Bi<sub>3</sub>SbTe<sub>6</sub> in Pm, no. 6; rev-vdW-DF2; volume per atom 34 Å³/atom